DFT results

[HSE06] V₂Cu₅LiS₈ in P4̄2m, tetragonal: magnetic moment per atom = 0.00 μB/atom